{"compound": "PbSnO2", "space_group": "No. 59", "method": "LDA", "remark": "doubtful: it includes the strain energy of another functional's geometry", "enthalpy of formation [eV atom⁻¹]": -1.15}
{"compound": "Co2NiCu3Sn2", "space_group": "No. 6", "method": "PBEsol", "enthalpy of formation [eV atom⁻¹]": -0.01}
{"compound": "Ti2VAu", "space_group": "No. 40", "method": "PBEsol", "enthalpy of formation [eV atom⁻¹]": -0.32}
{"compound": "Hg2Ge2PAs3", "space_group": "No. 5", "system": "ordered C2 structure with 42% unlike-atom pairs", "method": "mBEEF", "remark": "doubtful: it includes the strain energy of another functional's geometry", "enthalpy of formation [eV atom⁻¹]": -0.01}
{"compound": "CuTi2Te4", "space_group": "No. 12", "method": "r²SCAN+rVV10", "enthalpy of formation [eV atom⁻¹]": -0.64}
{"compound": "RuCo2Si4", "space_group": "No. 166", "method": "r2SCAN", "enthalpy of formation [eV atom⁻¹]": -0.29}
{"compound": "ScPO4", "space_group": "Cmcm", "method": "MS1", "enthalpy of formation [eV atom⁻¹]": -3.03}
{"compound": "IrPdSi", "space_group": "No. 129", "method": "r²SCAN-L", "enthalpy of formation [eV atom⁻¹]": -0.28}
{"compound": "Co3Pd2", "space_group": "No. 164", "method": "PET-OMat-S (machine-learned potential)", "enthalpy of formation [eV atom⁻¹]": 0.07}
{"compound": "Li2MgSnSe4", "space_group": "No. 82", "method": "MACE-MPA-0 (machine-learned potential)", "enthalpy of formation [eV atom⁻¹]": -0.95}
{"compound": "KZr2PbO6", "space_group": "No. 15", "method": "LDA", "remark": "doubtful: it includes the strain energy of another functional's geometry", "enthalpy of formation [eV atom⁻¹]": -2.77}
{"compound": "In2Al6As7Bi", "space_group": "P3m1", "method": "SCAN+rVV10", "enthalpy of formation [eV atom⁻¹]": -0.40}
{"compound": "Ir2CoCuAl2", "space_group": "No. 99", "method": "PET-OMat-S (machine-learned potential)", "enthalpy of formation [eV atom⁻¹]": -0.47}
{"compound": "SrPt2PbGe", "space_group": "No. 129", "method": "r2SCAN", "enthalpy of formation [eV atom⁻¹]": -0.74}
{"compound": "VSi", "space_group": "No. 198", "method": "PBEsol", "enthalpy of formation [eV atom⁻¹]": -0.53}
{"compound": "Cu3IrGa8", "space_group": "No. 221", "method": "HSE06", "enthalpy of formation [eV atom⁻¹]": -0.18}
{"compound": "SnSTe", "space_group": "No. 166", "method": "rVV10", "enthalpy of formation [eV atom⁻¹]": -0.21}
{"compound": "Cd5SeTe4", "space_group": "I-4", "method": "PBEsol+D3", "enthalpy of formation [eV atom⁻¹]": -0.31}
{"compound": "Hf3PbO", "space_group": "No. 63", "method": "PBEsol", "enthalpy of formation [eV atom⁻¹]": -1.04}
{"compound": "Cu2ZnSnS2Se2", "space_group": "No. 1", "method": "PET-OMat-S (machine-learned potential)", "enthalpy of formation [eV atom⁻¹]": -0.43}
{"compound": "Li3NpS4", "space_group": "C2/c", "method": "LDA", "remark": "doubtful: it includes the strain energy of another functional's geometry", "enthalpy of formation [eV atom⁻¹]": -1.31}
{"compound": "CrCoPt6", "space_group": "P4mm", "method": "BEEF-vdW", "remark": "doubtful: it includes the strain energy of another functional's geometry", "enthalpy of formation [eV atom⁻¹]": -0.13}
{"compound": "W5Nb", "space_group": "No. 123", "method": "PET-MAD-S 1.6 (machine-learned potential)", "enthalpy of formation [eV atom⁻¹]": -0.02}
{"compound": "VW2AlC2", "space_group": "P63/mmc", "method": "LAK", "remark": "doubtful: it includes the strain energy of another functional's geometry", "enthalpy of formation [eV atom⁻¹]": -0.18}
{"compound": "Rh8Co", "space_group": "No. 139", "method": "PET-OMat-S (machine-learned potential)", "enthalpy of formation [eV atom⁻¹]": 0.03}
{"compound": "PrAlH6", "space_group": "No. 166", "method": "r2SCAN", "enthalpy of formation [eV atom⁻¹]": -0.44}
{"compound": "Li2MgCl2Br2", "space_group": "Cmmm", "method": "SevenNet-0+D3(BJ) (machine-learned potential)", "enthalpy of formation [eV atom⁻¹]": -1.90}
{"compound": "C4H9PO4S", "space_group": "No. 7", "method": "r²SCAN+rVV10", "enthalpy of formation [eV atom⁻¹]": -0.50}
{"compound": "strontium iodide", "space_group": "No. 194", "method": "r2SCAN", "enthalpy of formation [eV atom⁻¹]": -1.88, "measured": "SrI2 (Pbca): formation enthalpy -561.49 kJ/mol (single crystal, 298.15 K, solution calorimetry)"}
{"compound": "LiTiPb2O6", "space_group": "No. 87", "method": "MS2", "remark": "doubtful: it includes the strain energy of another functional's geometry", "enthalpy of formation [eV atom⁻¹]": -1.65}
{"compound": "Ba2RuCdN", "space_group": "P4/mmm", "method": "HSE06", "enthalpy of formation [eV atom⁻¹]": -0.29}
{"compound": "Sc2FeIr2CoAl2", "space_group": "No. 115", "method": "r2SCAN", "remark": "doubtful: it includes the strain energy of another functional's geometry", "enthalpy of formation [eV atom⁻¹]": -0.67}